{"formula": "bond scission of adsorbed SiI₃ that gives SiI₂* and I* on molybdenum (110)", "xc": "harmonic transition-state theory on rev-vdW-DF2", "remark": "this method missed its lab check on barriers; a reactant or product has no intact minimum; further bonds break past the saddle", "log10(kf/s⁻¹) at 200 °C": 12.2, "log10(kf/s⁻¹) at 300 °C": 12.2, "log10(kf/s⁻¹) at 400 °C": 12.2}
{"formula": "near-interfacial H_i defect in an a-Al₂O₃/a-SiO₂ stack", "case": "1.5 Å into the amorphous SiO2 from interface 2, bonded to 1 O at charge +1, bonded to 1 Al at charge -1", "xc": "HSE06", "remark": "one site in one model", "net spin moment of the cell at charge +1 [μB]": 0.00, "nearest-neighbor distance of the H atom, to O, charge state +1 [angstrom]": 0.977, "atomic charge of H in the intrinsic atomic orbital basis, charge state +1 [e]": 0.42}
{"formula": "the reaction SiCl2F* → SiCl2* + F* on Si-terminated PtSi(011) (axes b < a < c)", "xc": "rev-vdW-DF2", "fluorine-silicon distance in the activated complex (bond being broken) [angstrom]": 2.27, "transition-state imaginary-mode wavenumber with immobile slab atoms, sign dropped [1/cm]": 80, "net adsorbate charge at the transition state from Bader analysis [e]": -0.36, "ZPE(TS) − ZPE(reactant state) [eV]": -0.04}
{"formula": "oxidation of the Ge–Si bond in the SiGe cluster model Ge(GeH₃)(SiH₃)(OH)-SiH₃ by H₂O₂ in aqueous solution", "case": "3 further explicit waters, etchant at 1 mol/L, multistep oxidation", "xc": "B3LYP-D4/C-PCM", "remark": "this method missed its lab check; ωB97M-V's barriers for Ge and SiGe are far above those from measured etch rates", "Gibbs free energy increase at 25 °C between the two points that define the ωB97M-V barrier [kJ/mol]": 84.0}
{"formula": "gaseous TiCp(NMe2)⁻", "case": "quartet, anion of: (cyclopentadienyl)(dimethylamido)titanium", "xc": "r²SCAN-D4//ωB97X-D3(BJ)", "remark": "the doublet is spin-contaminated, so the true gap may differ much; a ground state's spin is unsure; more diffuse functions might bind the anion more", "electronic energy of the S = 1/2 state relative to the S = 3/2 state [eV]": 0.17}
{"formula": "monoclinic ZrO₂(-111) hydroxylated to 4.5 bridged OH groups/nm²", "case": "N atom (in C6H4N3; bonded to N and C; accepting an H bond from O) of reacted benzotriazole (split into C6H4N3 (on Zr) and H (on O)), coverage 0.75 per nm²", "xc": "PBEsol ΔSCF on r²SCAN+rVV10 geometries", "remark": "not checked against measurements; other products may be lower", "core-level N 1s binding-energy shift (relative to N bonded to N and C in gaseous benzotriazole) [eV]": -1.10}
{"formula": "sinoite (disilicon dinitride oxide)", "case": "Vac_Si defect, net spin 1 μB at charge +1 and 0 μB at charge 0", "xc": "r2SCAN", "remark": "from an extrapolated curve; such values missed their lab check", "reorganization energy in charge state +1, from the optimized geometry of charge state 0 [eV]": 0.72, "Huang-Rhys parameter for charge state +1, from the relaxed geometry of charge state 0": 14}
{"formula": "TiI₃(ads) on TiSi(210) (Si-term., b < c < a)", "xc": "detailed balance with unit sticking on optB88-vdW//rev-vdW-DF2", "remark": "the same calculation in rev-vdW-DF2 missed its lab check on binding energies", "log10 k_des (s⁻¹) at 200 °C": -20.4, "log10 k_des (s⁻¹) at 300 °C": -13.7, "log10 k_des (s⁻¹) at 400 °C": -9.0}